Computed values

| Compound | Symmetry | Case | Method | Remark | Result | experimental value |
|---|---|---|---|---|---|---|
| Zn₁₅SnTa₈N₂₄ | No. 1 | - | r2SCANh | - | magnetic moment 0.0 μ_B/atom | - |
| Ca₂Cd₂P₃(100) slab | No. 12 | - | r2SCAN meta-GGA | - | surface energy per unit area 0.7 J m-2 | - |
| A15 Nb₃Au | - | - | r2SCAN+rVV10 | the magnetic order is undecided | largest site-resolved magnetic moment 0.12 μB; J_s 0.10 T; magnitude of the spin polarisation of the Fermi-level density of states 11 %; magnetic energy difference ΔE = E_other − E_FM (lowest-energy other order) 1 meV per magnetic atom | - |
| NaSmTe2 | R-3m | (0001) surface | r2SCAN+rVV10 | - | surface energy per unit area 0.5 J m-2 | - |
| Cr₃Al₂B₂ | No. 65 | - | r2SCAN meta-GGA | - | mass density 5.08 g/cm^3; ΔE vs. competing phases 11 meV per atom; cohesive energy 4.62 eV/atom; density of states at the Fermi energy 0.40 per eV per atom | - |
| InWO₄ | No. 13 | - | r2SCAN meta-GGA | - | mean atomic volume 12 Å^3/atom | - |
| Ba₃As₄ | No. 43 | - | r2SCAN+rVV10 | - | compression modulus 37 GPa | - |
| HgS | P63mc | - | r2SCAN+rVV10 | - | mass density 7.54 g/cm^3; ΔE vs. competing phases 43 meV per atom; cohesive energy 2.11 eV/atom | HgS (F-43m): cohesive energy 95 kcal/mol (four-coordinate structure); HgS (red, hexagonal, P3121): density 8.17 g/cm³ (298 K) |